Crystal	Symmetry	Theory	Result
tungsten oxide W3O8	Pbam, #55	r2SCAN+U	elastic constant C44 48.8 GPa; elastic constant C55 73.5 GPa; elastic constant C66 48.0 GPa
V7(PO4)6	P-1	r2SCAN+U	elastic constant C11 330 GPa; elastic constant C12 71.7 GPa; elastic constant C13 75.1 GPa; elastic constant C22 225 GPa; elastic constant C23 95.8 GPa; elastic constant C33 155 GPa
uranium oxide U3O8	Ama2, #40	r2SCAN+U	elastic constant C44 22.0 GPa; elastic constant C55 30.2 GPa; elastic constant C66 25.5 GPa
TiSiTe	P4/nmm, #129	r2SCAN+rVV10	elastic constant C11 200 GPa; elastic constant C12 49.8 GPa; elastic constant C13 27.8 GPa; elastic constant C33 39.3 GPa; elastic constant C44 26.6 GPa; elastic constant C66 85.0 GPa